- La5RhTe4 (space group P4/nmm): r2SCAN+rVV10 heat of formation -1.59 eV/atom
- Cd2AlPaO6 (space group P2_1/c): r2SCAN r2SCAN high-frequency relative permittivity 4.52
- ScClF2 (space group P4/mmm): HSE06+D3 calculated E_g 5.89 eV
- CsFeTe2 (space group I4/mcm): r2SCAN+rVV10 atomic volume 35.4 Å3/atom
- (010)-oriented Nb35WN18 surface (space group Cm): r2SCAN work function 3.89 eV
- (001)-oriented YbPdInGa surface (space group Pnma): r2SCAN (remark: on (001), next to Ga and Yb) E_a(H2(g) dissociative adsorption, r2SCAN) 0.13 eV, H2 dissociation barrier relative to the adsorbed molecule at the r2SCAN level 0.26 eV, E_TS(H2 dissociation, r²SCAN) 0.13 eV
- In2GaAlAs4 (space group I-4), silicon atom occupying a gallium lattice site: the study of a defect (r2SCAN, against HSE06's band edges) E_form (mid-gap Fermi level, growth conditions favoring the defect) 0.10 eV
- Ti3Ge3Sb2As (space group P4/nmm): r2SCAN bulk elastic modulus 113 GPa
- SrCaO2 (space group R-3m): r2SCAN D_calc 4.30 g/cm^3, energy above the convex hull of competing phases 28 meV atom⁻¹, cohesive energy 5.46 eV/atom
- Mg7Be8InS16 (space group P-4): r2SCANh net magnetization 0.00 μ_B/atom
- (110)-oriented L21 Co2NbGa surface: r2SCAN work function 4.44 eV
- TaCo (space group Cmcm): r2SCAN bulk elastic modulus 218 GPa